First-principles data

Li2AgScI6 in R3, No. 146 | r²SCAN+rVV10 | in-plane (ab) hole effective mass: 2.6 m_e | c-axis hole effective mass: 3.8 m_e
CoF3 in C2/m | r²SCAN+U+rVV10 shifted to the HSE06 gap | refractive index in the long-wavelength limit: 1.63 | optical dielectric constant: 2.65 | real part of the complex refractive index at 589 nm: 1.66 | optical birefringence (λ → ∞): 0.202 | refractive-index anisotropy at 589 nm: 0.229 | Abbe number: 23 [expt.: CoF3 (R-3c): refractive index = 1.726 (at 589 nm, greatest principal value)]
Y6IrSb2 in P-62m | r²SCAN+rVV10 | plasma frequency: 1.92 eV | rms electron group velocity at E_F: 3.00 ×10⁵ m/s | electrical resistivity times electron MFP: 42.7 ×10⁻¹⁶ Ω m² | lowest plasma frequency ω_p: 1.44 eV | maximum plasma energy ħω_p: 2.63 eV | ρλ along the most favorable axis: 24.9 ×10⁻¹⁶ Ω m²
Li(O2)4 in R-3m | r²SCAN+rVV10 | real part of the relative permittivity at 633 nm: 2.1 | imaginary part of the relative permittivity at 633 nm: 0.03
TaCoB4 in P6/mmm, No. 191 | r2SCAN | absolute value of eQV_zz/h at the cobalt nucleus: 49.1 MHz | highest ν_NQR(Co): 10.5 MHz | EFG tensor eigenvalue V_zz for B: 0.62 ×10²¹ V/m² | η of the EFG at B: 0.00 | absolute value of eQV_zz/h at the boron nucleus: 0.612 MHz | highest ν_NQR(B): 0.306 MHz
Cs3NbF8 in P63mc, No. 186 | r2SCAN | r2SCAN-calculated gap in the absence of spin-orbit effects: 3.79 eV
Sr3LaY3Te8 in R-3m, No. 166 | r²SCAN+rVV10 | plasma frequency: 2.92 eV | rms electron group velocity at E_F: 6.12 ×10⁵ m/s | electrical resistivity times electron MFP: 36.0 ×10⁻¹⁶ Ω m² | lowest plasma frequency ω_p: 2.63 eV | maximum plasma energy ħω_p: 3.05 eV | ρλ along the most favorable axis: 34.0 ×10⁻¹⁶ Ω m²
TiCrPd6 in P4/mmm, No. 123 | r2SCAN | d_NN(Pd–Pd): 2.73 Å | nearest-neighbour Ti–Pd distance: 2.73 Å | nearest-neighbour Cr–Pd distance: 2.75 Å
Zr5Ge3N in P63/mcm, No. 193 | r2SCAN | absolute value of eQV_zz/h at the nitrogen nucleus: 0.576 MHz | highest ν_NQR(N): 0.432 MHz
NbNiRu in Amm2 | r2SCAN | net spin moment: 0.1 μ_B/atom
Ba6AgAu2N in R3, No. 146 | r2SCAN | number of electrons in occupied 5p states per Ba atom: 6.0 | mean energy of the filled barium 5p states measured from the Fermi level: -14.28 eV | number of electrons in occupied 4d states per Ag atom: 9.9 | mean energy of the filled silver 4d states measured from the Fermi level: -4.95 eV | number of electrons in occupied 5d states per Au atom: 9.8 | mean energy of the filled gold 5d states measured from the Fermi level: -4.75 eV
SrCaTeSe in R3m, No. 160 | r²SCAN+rVV10 | bulk/shear modulus ratio: 1.53 | longitudinal speed of sound: 4.29 km s⁻¹ | transverse wave speed c_T: 2.54 km s⁻¹ | mean sound velocity v_m: 2.81 km s⁻¹ | Θ_D: 266 K | theoretical minimum κ_L: 0.53 W/mK